formula & symmetry & system & functional & remark & result \\
\hline
fourth transition state in the aqueous cleavage of the Si-Ge bond of Si(OH)$_{3}$-Ge(GeH$_{3}$)$_{3}$ (a cluster model of SiGe) by water & - & 3 further explicit waters, in pure water, associative path; at this point: H transfer & B3LYP-D4/C-PCM & - & Si(central)–Ge(leaving) bond length 4.660 Å; magnitude of the unstable-mode frequency 1112 cm^-1 \\
GaN(10$\bar{1}$0) carrying 4.1 × 10¹⁴ HCl cm⁻² on a termination of one OH per top Ga and one H per top N & - & 0.99 nm² supercell & r²SCAN+rVV10 & a rebuilt layer, which a real surface needn't reach & mean Bader charge before modification of surface O bonded to 1 H of the added atoms -1.26 e; mean QTAIM (Bader) atomic charge of surface O in the modified surface, 1 added H attached -1.24 e \\
amorphous In-Ga oxide (In:Ga = 1:5) & - & Ga atom (with a share of the trapped electrons; neighbours O at 1.86, 1.93 and 1.98 Å; nearest metal Ga at 2.44 Å; 1.39 Å from the defect) at an O vacancy with one H 3.0 Å away (charge -1; as H on metal; the missing O was bonded to 3 Ga; the metals nearest to the vacant site are Ga at 1.4 Å, Ga at 1.7 Å, Ga at 2.2 Å, Ga at 3.5 Å and Ga at 3.5 Å) & HSE06 on r²SCAN geometries & such values missed their lab check; a learned potential made the glass; metals trap two of the electrons, and in HSE06 such forms are almost never as stable as charge +1; includes a lasting rearrangement of the glass; the sign means little, as η is near 1 & ⁷¹Ga C_Q -21.5 MHz; asymmetry parameter η of the electric field gradient tensor 0.90 \\
SiH2(NHtBu)2 adsorbed on bare bixbyite Y2O3(111) & - & coverage 0.52 × 10¹⁴ cm⁻², molecular state & rev-vdW-DF2//r²SCAN+rVV10 & not checked against measurements & binding energy to the surface (negative if bound) -1.94 eV \\
amorphous In-Zn mixed oxide with a molar In-to-Zn ratio of 2:1 & - & Zn atom (bonded to 5 O; to 4 O without the defect; 1.53 Å from the defect) at an O vacancy (charge +2; the missing O was bonded to 2 In and 1 Zn; nearest metals Zn at 1.5 Å, In at 2.1 Å, Zn at 2.7 Å, In at 2.9 Å and Zn at 3.1 Å) & r²SCAN & not checked against measurements; a learned potential made the glass; without the cell's charged background, about 0.2 eV higher per unit of positive charge; with the core hole its sign may differ & Zn 1s binding energy shift without final-state effects, relative to the Zn average in the defect-free film -0.33 eV; initial-state Zn 1s core-level shift (CLS) from the same atom's binding energy in the pristine structure -0.26 eV \\
HfZrO4 & Pc & S on O's site, on the O site with 2 Hf + 1 Zr neighbours at a mean 2.11 Å, net spin 1 μB at charge +1 and 0 μB at charge 0 & HSE & one charge is never the lowest (negative U) & ε(+/0) − E$_{v}$ 1.52 eV; E$_{c}$ − ε(+/0) 4.10 eV \\
Co(0001) surface carrying 14.3 adsorbed chlorine atoms per nm², with no termination before adsorption & - & reaction HCl(g) → Cl(surface) + 1/2 H2(g), 0.63 nm² supercell & r²SCAN+rVV10 & this method missed its lab check; a rebuilt layer, which a real surface needn't reach & mean reaction energy between zero coverage and this coverage -0.92 eV \\
bare Mo(110) surface & - & band of the symmetric Ru-C stretch of CH bonded to two C and Ru (mixed with the symmetric Mo-Ru stretch of Ru bonded to five C and four Mo; one mode per cell) at the reacting site after the step RuCp2 → Ru(C5H5)* + C5H5*, 1.1 nm² surface cell & rev-vdW-DF2 & such values missed their lab check in r2SCAN+rVV10; the product may have lower forms & harmonic normal-mode frequency 302 cm^-1 \\
pristine (10$\bar{1}$0)-oriented slab of wurtzite-phase ZnO & - & surface O atom (bonded to 3 Zn, and to C of the adsorbate; 0.3 Å below the adsorbate-free surface's top heavy atom) beside intact adsorbed HCOOH, coverage = 0.75/nm2 & PBEsol ΔSCF on r²SCAN+rVV10 geometries & at best metastable, as a reacted form is lower & O 1s binding energy (referenced to the vacuum level of the adsorbate-free surface, calibrated to one measured line) 536.84 eV; ΔE$_{B}$(O 1s) relative to the substrate line 1.22 eV \\
pristine Ni(111) & - & ordered monolayer of the carboxylic acid C9H18O2 (R-COOH → RCOO* + ½ H2, R = octyl), 4.81 × 10¹⁴ molecules/cm², 1 per cell & BEEF-vdW on rev-vdW-DF2 geometries & not checked against measurements; uncertain by about 0.2 μB & spin moment change Δm$_{s}$ of the FM slab on coating 0.2 μB per molecule \\
the reaction CH3CH(CH3)OH* → CH3CH(CH2)OH* + H* on Rh(111) precovered with 1.9 (EtCp) per nm² & - & 1.57 nm² cell & r²SCAN+rVV10//rev-vdW-DF2 & the same calculation in rev-vdW-DF2 missed its lab check on clean surfaces' barriers; the slab's lower magnetic state isn't used & forward activation barrier from the adsorbed reactant 0.75 eV \\
a-Al$_{2}$O$_{3}$-coated a-InGaZn$_{4}$O$_{7}$ & - & O atom (bonded to 1 Al at 1.79 Å, 2 Zn at 1.93 to 1.97 Å and 1 Mg at 2.17 Å; bonded to the added Mg; 0.5 Å into the amorphous InGaZn4O7 from the interface) at Mg on Zn's site with added H (charge +1; 2.2 Å into the amorphous InGaZn4O7 from the interface) in a stack & PBEsol ΔSCF on HSE06 geometries & atoms' shifts narrowly missed their lab check; one small model of the interface & O 1s XPS peak shift toward higher binding energy from the average position inside the amorphous InGaZn$_{4}$O$_{7}$ before the defect is introduced 0.78 eV; oxygen 1s chemical shift excluding final-state screening, referred to the average photoemission line inside the amorphous InGaZn$_{4}$O$_{7}$ film without the defect 0.11 eV; core-hole relaxation contribution to the O 1s chemical shift vs. the defect-free a-InGaZn$_{4}$O$_{7}$ interior average 0.67 eV \\